First-principles data

With r²SCAN with HSE06 band edges, we obtain for N on O's site in Mg3Al14O24 (space group Cm) (site 2a at 0.92 0 0.3, in the growth that favours it most) a defect formation energy at mid-gap of 1.36 eV. With r²SCAN, we obtain for CuCd2GaS4 (space group Cm) a r.m.s. amplitude of vibration of gallium parallel to the a axis at 298 K of 0.099 angstrom, a b-axis RMS displacement of Ga at 298 K of 0.103 angstrom, a u_rms of Ga along c at 298 K of 0.104 angstrom, a r.m.s. amplitude of vibration of sulfur parallel to the a axis at 298 K of 0.106 angstrom, a b-axis RMS displacement of S at 298 K of 0.111 angstrom and a u_rms of S along c at 298 K of 0.113 angstrom. Calculations on FeCo5Pt6 (space group Immm) with r²SCAN + spin-orbit coupling yield a μ_orb of Fe (spins ∥ b) of 0.065 μ_B and a mL(Fe) with spins along the c direction of 0.077 μ_B. With r²SCAN+rVV10, we obtain for RbNiP (space group P21/m) an E_coh per atom of 3.58 eV atom⁻¹, a N(EF) of 0.61 per eV per atom, a bare linear specific-heat coefficient γb of 4.29 mJ/(mol K²) and a density of 3.53 g cm⁻³. With r²SCAN + spin-orbit coupling, we obtain for ScCrPt4Ga2 (space group P4/mmm) a mL(Cr) with spins along the c direction of 0.063 μ_B, a mL(Pt) with spins along the c direction of 0.009 μ_B and a Cr orbital moment for magnetization along the a axis of 0.031 μ_B. Calculations on K2AuCl4 (space group P4/mmm) with r²SCAN+rVV10 shifted to the HSE06 gap yield a refractive index at 589 nm of 0.72. Calculations on a Sr2In2O5 (100)/ThO2 (110) junction with r²SCAN+rVV10 yield an ideal work of separation (W_sep) of 1.72 J m⁻² and a dipole-induced potential shift at the interface of -0.73 eV. With r²SCAN, we obtain for Ba4Pd2In3 (space group C2/m) a Drude plasma frequency of 2.12 eV, a square root of the mean-square Fermi velocity of 3.15 ×10⁵ m/s, an electrical resistivity times electron MFP of 39.5 ×10⁻¹⁶ Ω m², a smallest principal plasma frequency of 1.66 eV, a largest principal plasma frequency of 2.80 eV and a resistivity × MFP along the best axis of 27.2 ×10⁻¹⁶ Ω m². Calculations on yttrium substituting for tungsten (YW) in WO3 (space group P21/c) with r²SCAN with HSE06 band edges yield a (+2/0) charge transition level above the VBM of 0.89 eV and a (+2/0) charge transition level below the CBM of 2.20 eV. With r²SCAN, we obtain for the Mössbauer signal from 193Ir nuclei in Co2Ir (space group Cmcm) a Mössbauer quadrupole splitting of iridium of -0.92 mm/s, a Vzz(Ir) of -5.34 ×10²¹ V/m² and an iridium electric field gradient (EFG) asymmetry parameter of 0.87. Calculations on CuOsCl6 (space group C2/m) with r²SCAN+U+rVV10 yield a Vzz(Os) of 14.7 ×10²¹ V/m² and an osmium electric field gradient (EFG) asymmetry parameter of 0.14. Calculations on CsBiNb2O7 (space group Pmc21) with r²SCAN yield a r.m.s. amplitude of vibration of cesium parallel to the a axis at 298 K of 0.163 angstrom, a b-axis RMS displacement of Cs at 298 K of 0.116 angstrom, a u_rms of Cs along c at 298 K of 0.122 angstrom, a r.m.s. amplitude of vibration of bismuth parallel to the a axis at 298 K of 0.109 angstrom, a b-axis RMS displacement of Bi at 298 K of 0.083 angstrom and a u_rms of Bi along c at 298 K of 0.074 angstrom. With r²SCAN, we obtain for the 193Ir Mössbauer spectrum of CaRhIrP2 (space group P3221) a Mössbauer quadrupole splitting of iridium of 2.34 mm/s, a Vzz(Ir) of 14.6 ×10²¹ V/m² and an iridium electric field gradient (EFG) asymmetry parameter of 0.51. Calculations on electrons in Mg2Ir5B2As (space group P4/mbm) with r²SCAN + spin-orbit coupling (remark: The undoped crystal's own electrons and holes change the coefficient by 10 μV/K or more up to 10²¹ per cm³ at 300 K, up to 10²¹ at 600 K and up to 10²¹ at 900 K, and the second set's often at heavier doping and lower temperature too. Those values hang on the overlap, and on giving electrons and holes the same relaxation time. r2SCAN can close a real gap) yield a maximum power factor divided by relaxation time at 600 K of 0.63 ×10¹⁰ W/(m K² s) and a maximum power factor divided by relaxation time at 900 K of 0.65 ×10¹⁰ W/(m K² s). With HSE06 + spin-orbit coupling, we obtain for electron carriers in ordered Bi2Te1.5Se1.5 (space group R3m) an absolute Seebeck coefficient S(T = 600 K) at doping level N = 1e+18 cm⁻³ of -10 μV K⁻¹. With r²SCAN, we obtain for Rb5Hg2F12 (space group C2/m) a Vzz(Hg) of 13.3 ×10²¹ V/m², a mercury electric field gradient (EFG) asymmetry parameter of 0.23, a magnitude of the Hg quadrupole coupling constant of 124 MHz and a position of the highest-frequency peak in the mercury NQR spectrum of 62.6 MHz. With r²SCAN+U+rVV10, we obtain for FeH2I5 (space group P21/m) an abs(m_spin) on Fe (SOC) of 3.76 μ_B. Calculations on ZrIrSi (space group P-62m) with r²SCAN yield a zirconium electric field gradient (EFG) asymmetry parameter of 0.21, a Vzz(Ir) of -5.32 ×10²¹ V/m² and an iridium electric field gradient (EFG) asymmetry parameter of 0.30. Calculations on Ti2CoPt9 (space group P4/mmm) with r²SCAN + spin-orbit coupling yield a Ti orbital moment for magnetization along the a axis of -0.001 μ_B and a Co orbital moment for magnetization along the a axis of 0.065 μ_B. With r²SCAN with HSE06 band edges, we obtain for N on O's site in Sr2Bi2O7 (space group Imma) (site 4e at 0 0.25 0.85, in equilibrium with the phases into which the crystal would decompose) a defect formation energy at the valence band maximum (q = +2) of 1.03 eV. Calculations on electron carriers in sulphotsumoite (Bi3Te2S) with r²SCAN + spin-orbit coupling (remark: The undoped crystal's own electrons and holes change the coefficient by 10 μV/K or more up to 10²⁰ per cm³ at 300 K, up to 10²⁰ at 600 K and up to 10²¹ at 900 K, and the second set's often at heavier doping and lower temperature too. Those values, of which some even have their sign reversed, hang on the gap, and on giving electrons and holes the same relaxation time. r2SCAN usually makes a gap too narrow. HSE06 gives these bands a gap of 0.04 eV) yield an absolute Seebeck coefficient S(T = 900 K) at doping level N = 1e+18 cm⁻³ of 0 μV K⁻¹ and an absolute Seebeck coefficient S(T = 900 K) at doping level N = 1e+19 cm⁻³ of -3 μV K⁻¹. Calculations on Sr3Au2Ge2 (space group C2/m) with r²SCAN yield a Vzz(Au) of 45.5 ×10²¹ V/m², a gold electric field gradient (EFG) asymmetry parameter of 0.50, a magnitude of the Au quadrupole coupling constant of 602 MHz, a position of the highest-frequency peak in the gold NQR spectrum of 313 MHz and a germanium electric field gradient (EFG) asymmetry parameter of 0.07. Calculations on CaCuAu (space group C2/m) with r²SCAN yield a Vzz(Au) of 13.6 ×10²¹ V/m², a gold electric field gradient (EFG) asymmetry parameter of 0.25, a magnitude of the Au quadrupole coupling constant of 180 MHz and a position of the highest-frequency peak in the gold NQR spectrum of 91.0 MHz. Calculations on CrCo5Ga4 (space group P4/mmm) with r²SCAN + spin-orbit coupling yield a mL(Cr) with spins along the c direction of -0.006 μ_B and a Cr orbital moment for magnetization along the a axis of -0.001 μ_B. Calculations on Al5As2PSe3 (space group Pmm2) with r²SCAN yield a r.m.s. amplitude of vibration of aluminum parallel to the a axis at 298 K of 0.095 angstrom, a b-axis RMS displacement of Al at 298 K of 0.093 angstrom, a u_rms of Al along c at 298 K of 0.097 angstrom, a r.m.s. amplitude of vibration of arsenic parallel to the a axis at 298 K of 0.087 angstrom, a b-axis RMS displacement of As at 298 K of 0.087 angstrom and a u_rms of As along c at 298 K of 0.089 angstrom. Calculations on KH2PO3S (space group Cm) with r²SCAN yield a r.m.s. amplitude of vibration of phosphorus parallel to the a axis at 298 K of 0.108 angstrom, a b-axis RMS displacement of P at 298 K of 0.106 angstrom, a u_rms of P along c at 298 K of 0.107 angstrom, a r.m.s. amplitude of vibration of oxygen parallel to the a axis at 298 K of 0.139 angstrom, a b-axis RMS displacement of O at 298 K of 0.129 angstrom and a u_rms of O along c at 298 K of 0.131 angstrom. Calculations on AgMnV2O7 (space group C2) with r²SCAN + spin-orbit coupling yield an orbital contribution to the Ag magnetic moment with spins oriented along [0.53 0 1] of 0.002 μ_B, an orbital contribution to the Mn magnetic moment with spins oriented along [0.53 0 1] of -0.005 μ_B and an orbital contribution to the V magnetic moment with spins oriented along [0.53 0 1] of -0.001 μ_B. With r²SCAN + spin-orbit coupling, we obtain for Mn3VSe8 (space group R-3m) a mL(Mn) with spins along the c direction of 0.029 μ_B and a Mn orbital moment for magnetization along the a axis of 0.027 μ_B. With r²SCAN + spin-orbit coupling, we obtain for FeNi15Sb4 (space group P4/mmm) a mL(Fe) with spins along the c direction of 0.052 μ_B and a Fe orbital moment for magnetization along the a axis of 0.052 μ_B. With r²SCAN + spin-orbit coupling, we obtain for holes in CaAl4Si2O10(OH)2 (space group Cc) (remark: The holes are so heavy that they may hop rather than move in bands, which the calculation assumes) a maximum power factor divided by relaxation time at 300 K of 5.8 ×10¹⁰ W/(m K² s), a maximum power factor divided by relaxation time at 600 K of 5.6 ×10¹⁰ W/(m K² s) and a maximum power factor divided by relaxation time at 900 K of 5.7 ×10¹⁰ W/(m K² s). Calculations on Mn3PdO8 (space group R-3m) with r²SCAN+U+rVV10 yield a vibrational entropy at 50 K of 7 J/(mol K). With r²SCAN + spin-orbit coupling, we obtain for NiRh3Ir12 (space group P4/mmm) an anisotropy constant K of -0.0024 MJ/m³ and a MAE of -0.0033 meV per magnetic atom.